| crystal | space group | case | method | remark | result |
|---|---|---|---|---|---|
| Cd2InN | Cmcm | on the lattice of Zn2InN | DFT-PBE | - | near-Fermi-level density of states (DOS, window half-width ≈ 0.2 eV) 0.196 states/eV per atom |
| TaWSe₂Te₂ | #187 | - | DFT-PBE | - | near-Fermi-level density of states (DOS, window half-width ≈ 0.2 eV) 0.828 states/eV per atom |
| TaNbC2 | P-6m2 | +1.2% biaxial strain in the (10-10) plane | DFT-PBE | - | near-Fermi-level density of states (DOS, window half-width ≈ 0.2 eV) 0.217 states/eV per atom; energy relative to the unstrained structure 6.157 meV atom⁻¹; average in-plane stress (σ_xx + σ_yy)/2 (tensile > 0) 7.604 GPa |
| CaTaNb₂O₆ | #8 | lattice parameters set to BaTaNb₂O₆ values | DFT-PBE | - | near-Fermi-level density of states (DOS, window half-width ≈ 0.2 eV) 0.237 states/eV per atom |
| cadmium tin diarsenide | #166 | - | DFT-PBE | - | near-Fermi-level density of states (DOS, window half-width ≈ 0.2 eV) 0.548 states/eV per atom; mean carrier speed at the Fermi energy 7.748 10⁵ m/s |
| AcH2 | Fm-3m | -2.25% uniaxial strain along [111] | DFT-r2SCAN | - | near-Fermi-level density of states (DOS, window half-width ≈ 0.2 eV) 0.286 states/eV per atom; mean carrier speed at the Fermi energy 5.987 10⁵ m/s; energy relative to the unstrained structure 3.190 meV atom⁻¹; σ (uniaxial, tension positive) -2.627 GPa |
| Li4NbO4 | I4/m | +3% biaxial strain in the (001) plane, other dimensions held | DFT-PBEsol | - | near-Fermi-level density of states (DOS, window half-width ≈ 0.2 eV) 0.031 states/eV per atom; energy relative to the unstrained structure 9.344 meV atom⁻¹; average in-plane stress (σ_xx + σ_yy)/2 (tensile > 0) 5.034 GPa |
| MnVO4 | Cmmm | - | DFT-PBE | - | near-Fermi-level density of states (DOS, window half-width ≈ 0.2 eV) 0.472 states/eV per atom; degree of spin polarisation around E_F -30.63 %; maximum spin magnetic moment on a single atom 2.238 μ_B |
| TiGeSi | Fdd2 | +1.6% biaxial strain in the (001) plane, other dimensions held | DFT-PBE | - | near-Fermi-level density of states (DOS, window half-width ≈ 0.2 eV) 0.376 states/eV per atom; energy relative to the unstrained structure 8.771 meV atom⁻¹; average in-plane stress (σ_xx + σ_yy)/2 (tensile > 0) 5.532 GPa |
| LiW₂O₆ | #225 | - | DFT-PBEsol | - | near-Fermi-level density of states (DOS, window half-width ≈ 0.2 eV) 0.145 states/eV per atom |
| TiBiFe₂O₆ | #146 | 1.5 GPa | DFT (LDA) | not the ground state | near-Fermi-level density of states (DOS, window half-width ≈ 0.2 eV) 0.579 states/eV per atom; degree of spin polarisation around E_F -99.92 %; maximum spin magnetic moment on a single atom 3.934 μ_B |
| TiSeTe | #187 | - | DFT-PBE | - | near-Fermi-level density of states (DOS, window half-width ≈ 0.2 eV) 0.612 states/eV per atom |
| Mn₂CoAuSb₂ | #160 | - | SCAN | - | near-Fermi-level density of states (DOS, window half-width ≈ 0.2 eV) 0.377 states/eV per atom; degree of spin polarisation around E_F 54.96 %; maximum spin magnetic moment on a single atom 4.104 μ_B |
| molybdenum mononitride | #194 | shear strain of +1.5% between the [112̄0] and [11̄00] directions | WC | - | near-Fermi-level density of states (DOS, window half-width ≈ 0.2 eV) 0.395 states/eV per atom |
| B1 manganese monoxide | - | - | DFT-PBE | not the ground state | near-Fermi-level density of states (DOS, window half-width ≈ 0.2 eV) 0.436 states/eV per atom; mean carrier speed at the Fermi energy 3.373 10⁵ m/s; degree of spin polarisation around E_F 44.13 % |
| ordered W₀.₅Mo₀.₅GeSi | #12 | (010)-plane biaxial strain: -0.75% | DFT-PBE | - | near-Fermi-level density of states (DOS, window half-width ≈ 0.2 eV) 0.128 states/eV per atom |
| Nb₂AlCN₂ | #107 | - | DFT (LDA) | - | near-Fermi-level density of states (DOS, window half-width ≈ 0.2 eV) 0.277 states/eV per atom |
| RhCuAl₄ | #97 | [110] axis strained uniaxially by +2% | LDA (VWN) | - | near-Fermi-level density of states (DOS, window half-width ≈ 0.2 eV) 0.412 states/eV per atom |
| ordered Hf₀.₂₅Zr₀.₂₅Ti₀.₅N | #160 | (0001)-plane biaxial strain: +3% | WC | - | near-Fermi-level density of states (DOS, window half-width ≈ 0.2 eV) 0.371 states/eV per atom |
| TiMoS3 | P21/m | - | WC | - | near-Fermi-level density of states (DOS, window half-width ≈ 0.2 eV) 0.379 states/eV per atom |
| W₇Nb | #115 | [100] axis strained uniaxially by +1.6% | LAK | doubtful | near-Fermi-level density of states (DOS, window half-width ≈ 0.2 eV) 0.462 states/eV per atom |
| CrZrCN | #160 | (0001)-plane biaxial strain: -1.5% | DFT-PBE | not the ground state | near-Fermi-level density of states (DOS, window half-width ≈ 0.2 eV) 0.582 states/eV per atom; mean carrier speed at the Fermi energy 2.993 10⁵ m/s; degree of spin polarisation around E_F 52.36 %; maximum spin magnetic moment on a single atom 2.045 μ_B |
| Ag₃Zn₃CdSn | #25 | (100)-plane biaxial strain: -1.6% | DFT-PBEsol | doubtful: the k-mesh, or the interpolation on it, may be too coarse | near-Fermi-level density of states (DOS, window half-width ≈ 0.2 eV) 0.313 states/eV per atom |
| MgCuClBr₃ | - | freestanding sheet | WC | - | near-Fermi-level density of states (DOS, window half-width ≈ 0.2 eV) 0.759 states/eV per atom; maximum spin magnetic moment on a single atom 0.000 μ_B |
| HgLi₃ | #139 | - | DFT-PBE | doubtful | near-Fermi-level density of states (DOS, window half-width ≈ 0.2 eV) 0.430 states/eV per atom |
| Ti4CdAlC2 | P-6m2 | -0.8% biaxial strain in the (10-10) plane | AM05 | - | near-Fermi-level density of states (DOS, window half-width ≈ 0.2 eV) 0.511 states/eV per atom |
| Nb₄TiCN₄ | #160 | 5 GPa | DFT (LDA) | - | near-Fermi-level density of states (DOS, window half-width ≈ 0.2 eV) 0.436 states/eV per atom |
| Cd2Zn | I4/mmm | - | DFT (LDA) | - | near-Fermi-level density of states (DOS, window half-width ≈ 0.2 eV) 0.333 states/eV per atom; mean carrier speed at the Fermi energy 13.12 10⁵ m/s |
| FeBiBr | #31 | lattice parameters set to FeBiI values | DFT-r2SCAN | - | near-Fermi-level density of states (DOS, window half-width ≈ 0.2 eV) 0.633 states/eV per atom; degree of spin polarisation around E_F -30.85 %; maximum spin magnetic moment on a single atom 2.683 μ_B |
| La₆AlSb | #123 | - | revPBE | - | near-Fermi-level density of states (DOS, window half-width ≈ 0.2 eV) 1.325 states/eV per atom |
| Li₂Sn₂C₃ | #160 | ε_biax = +1.6% in the (0001) plane, all other strains zero | DFT-r2SCAN | - | near-Fermi-level density of states (DOS, window half-width ≈ 0.2 eV) 0.332 states/eV per atom |
| B31 nickel monosilicide | - | (001)-plane biaxial strain: -2% | DFT-PBEsol | - | near-Fermi-level density of states (DOS, window half-width ≈ 0.2 eV) 0.305 states/eV per atom |